formula & symmetry & system & method & remark & result \\
\hline
full-Heusler HfNi2Sn & - & Ti_Hf, 1 in 8 & PBEsol & - & DOS near EF (about ±0.4 eV) 0.537 states/eV per atom \\
Sc5Sn2Sb & I4/mcm & - & r²SCAN+SOC & doubtful: the average over energy may be far from the value at the Fermi level itself, and can even change the other way & DOS near EF (about ±0.4 eV) 1.060 states/eV per atom \\
PdAl5 & I4/mcm & Sn substituting for Al (9-fold site), 1 in 40 & HSE06 & - & DOS near EF (about ±0.4 eV) 0.209 states/eV per atom \\
V2HfTa2C5 & R3m & - & HSE06 & - & DOS near EF (about ±0.4 eV) 0.237 states/eV per atom \\
NbW3S5Te3 & P3m1 & - & r²SCAN & - & DOS near EF (about ±0.4 eV) 0.273 states/eV per atom \\
Zr6RhAs2 & P31m & neutral Zr vacancy (13-fold site), 27-atom cell & optB88-vdW & - & DOS near EF (about ±0.4 eV) 0.895 states/eV per atom \\
Ni3Sn4 & P-1 & - & optB88-vdW & - & DOS near EF (about ±0.4 eV) 0.449 states/eV per atom \\
Rh4CuAl3 & Pmmm & Pt_Rh (next to 8 Al and 6 Rh), 1 in 16 & optB88-vdW & - & DOS near EF (about ±0.4 eV) 0.376 states/eV per atom \\
nickel monotelluride (NiTe) & R3m & - & mBEEF & - & DOS near EF (about ±0.4 eV) 0.521 states/eV per atom \\
HfCo2Ga & P4/mmm & Al substituting for Co, 1 in 16 & r²SCAN+SOC & doubtful: the average over energy may be far from the value at the Fermi level itself, and can even change the other way & DOS near EF (about ±0.4 eV) 0.614 states/eV per atom \\
MgNi2 & Fd-3m & Ag_Ni, 1 in 16 & HSE06 & - & DOS near EF (about ±0.4 eV) 0.618 states/eV per atom \\
PtNiSb4 & P2/m & neutral Pt_Sb (next to 2 Ni, 1 Pt and 1 Sb), 24-atom cell & AM05 & - & DOS near EF (about ±0.4 eV) 0.401 states/eV per atom \\
Cu11Ga3 & Pm & Cd_Ga (site 1 of 2), 1 in 6 & r²SCAN & - & DOS near EF (about ±0.4 eV) 0.284 states/eV per atom \\
Ag3Zn3Al & P6_3/m & - & r²SCAN & - & DOS near EF (about ±0.4 eV) 0.235 states/eV per atom \\
L12 Au3Cu & - & Cr_Au, 16.7% Cr & r²SCAN & - & DOS near EF (about ±0.4 eV) 0.308 states/eV per atom; spin polarization near EF -5.08 %; net spin magnetisation per cell 4.502 μB; largest on-site spin moment 3.979 μB \\
ZrNi2Ge3 & I4/mmm & - & LDA & - & DOS near EF (about ±0.4 eV) 0.414 states/eV per atom \\
TaNb4Se2S2 & C2/m & neutral Va_Se, 27-atom cell & HSE06 & - & DOS near EF (about ±0.4 eV) 0.444 states/eV per atom \\
Mg4Ag3Sn & R-3m & neutral Ag_Mg (next to 7 Ag, 6 Mg and 1 Sn), 32-atom cell & HSE06 & - & DOS near EF (about ±0.4 eV) 0.238 states/eV per atom \\
W13Cr3 & Amm2 & Hf substituting for W (site 2 of 7), 1 in 26 & r²SCAN+rVV10 & - & DOS near EF (about ±0.4 eV) 0.464 states/eV per atom \\
Co6AgCu & C2/m & Fe_Co (next to 2 Ag, 8 Co and 2 Cu), 1 in 24 & optB88-vdW & - & DOS near EF (about ±0.4 eV) 1.182 states/eV per atom; spin polarization near EF -71.19 %; net spin magnetisation per cell 39.92 μB; largest on-site spin moment 2.536 μB \\
MgLa3O & Pm-3m & - & rev-vdW-DF2 & - & DOS near EF (about ±0.4 eV) 0.803 states/eV per atom \\
SrRhAs & P6_3/mmc & neutral As_i, 24-atom cell & PBEsol & - & DOS near EF (about ±0.4 eV) 0.615 states/eV per atom \\
niobium gallium carbide (Nb2GaC) & R-3m & - & HSE06 & - & DOS near EF (about ±0.4 eV) 0.380 states/eV per atom \\
Mo3Ir2Ni & Amm2 & - & HSE06 & - & DOS near EF (about ±0.4 eV) 0.646 states/eV per atom \\